First-principles data

cubic Bi2NPZn6 (space group Fm-3m, #225) by GGA-PBEsol (remark: doubtful) => near-Fermi-level density of states (DOS, window half-width ≈ 0.2 eV) 0.463 states/eV per atom